Simulation summary

formula  symmetry  system  method  remark  result  measured
lisiguangite (CuPtBiS3)  -  (001) surface, 6.2-Å-thick slab  HSE06  -  mean distance to the nearest neighbour 2.321 Å; distance between the film's outermost nuclei 4.341 Å; shortest distance between two atoms 2.229 Å  -
TaNb2W2Mo  Cmmm  -  optPBE-vdW  -  calculated band gap 0.0 eV  -
CaLa3Pt2  Pmc21  (110) surface, 8.6-Å-thick slab  SG4  -  work function 2.5 eV  -
BaBe2ZnB2O6F2  P-3  neutral antisite B on the Be sublattice, 42-atom host supercell, chemical potentials taken from the elemental phases  r2SCAN  -  formation energy 4.9 eV  -
Mg3Hf3Zr  P63/m  (0001) surface, 12.3-Å-thick slab  N12  doubtful: it includes the strain energy of another functional's geometry  surface energy 1.5 J/m²  -
SiSe2  P-4m2  2D form, 1-layer-thick film  r2SCAN+D3(BJ)  -  hole mass (harmonic mean over directions) 0.525 m_e  -
Sc5GeSe5  P-1  neutral Sc self-interstitial, 33-atom host supercell, chemical potentials taken from the elemental phases  PBEsol  doubtful: it relaxed to a cell whose proportions differ from the given one's by over 8%  formation energy -1.8 eV  -
LaY5Sb4As2  P1  -  MS-PBEl  doubtful: it includes the strain energy of another functional's geometry  energy of mixing from LaY5Sb6 and LaY5As6 in the C2/m structure 23.49 meV/atom  -
ordered Cd0.2Zn0.8Te  I-4  -  r2SCAN  -  hole mass (harmonic mean over directions) 0.223 m_e  -
gamma-CsPbI3  -  -  HSE12s  -  calculated band gap 3.2 eV  -
ordered Hf0.5Ti0.5Ni  R-3m  -  r2SCAN  -  calculated band gap 0.0 eV  -
Pb2Sn2SeTe3  R-3m  -  PET-OMat-S (machine-learned potential)  -  lowest optical phonon at the zone centre (negative if imaginary) -28.27 cm⁻¹  -
Ag2AsSe3  Imm2  (010) surface, 6.0-Å-thick slab  SG4  doubtful  density of states within about 0.2 eV of the Fermi level 0.464 states/eV per atom  -
double perovskite Ca2CoTeO6  -  Sr-on-Ca substitution, 1/8 substitution  HISS  -  calculated widest gap near the Fermi level 4.395 eV; calculated gap between filled and empty levels 4.395 eV; net spin moment of the cell 12 μB; largest spin moment on one atom 2.719 μB  -
CdTe  Pnma  (100) surface, 14.1 Å film  HSE06  -  electron affinity 4.7 eV  CdTe (F-43m): electron affinity 4.28 eV (p-type)
MgHf4N5  -  (001) slab, approx. thickness: 9 Å, orientation: {100} (parent cubic basis), substitution: Ca for outermost Mg  rev-vdW-DF2  -  work function 1.9 eV  -
TaW  Fd-3m  -  r2SCAN+SOC  -  formation energy -0.1 eV per atom  -
Ba2ZrSnO6  Fm-3m  neutral interstitial Li atom, simulation box of 40 atoms  r2SCAN  -  largest shift of a host atom 0.313 Å  -
Ag3GeS4  I-42m  P-on-S substitution, 1/16 substitution  r2SCAN  -  lattice constant a 5.646 Å; lattice constant c 11.20 Å; mean distance from the doped site to its 4 nearest neighbours 2.385 Å; change in volume per atom -0.211 %  -
AlB3P2As2  P3m1  Se substituting for P (site 1 of 2), 1 in 8  WC  -  density of states within about 0.4 eV of the Fermi level 0.167 states/eV per atom  -
ordered Sn0.25Si0.25Ge0.5  Imm2  (010) surface, H-terminated 13.6 Å slab  r2SCAN+rVV10  doubtful: it includes the strain energy of another functional's geometry  surface energy relative to the bulk and H2 molecules 0.480 J/m²  -
Ag3GaAl2  Pmmn  (010) surface, 8.7-Å-thick slab  HSE06  -  work function 4.2 eV  -
Y4ScS4  I4/m  (101) surface, 9.1-Å-thick slab  HISS  -  calculated band gap 0.0 eV  -
Gd3InO6  Cmc21  -  PBEsol  -  largest spin moment on one atom 6.866 μB  -